* perovskite compound KNbO3, epitaxial (111) film at +2% misfit strain, monoclinic Cm: r²SCAN+rVV10 (remark: not checked against measurements) total-energy difference (strained minus stress-free cell) 42.5 meV per formula unit, mean biaxial stress (negative if compressive) 5.1 GPa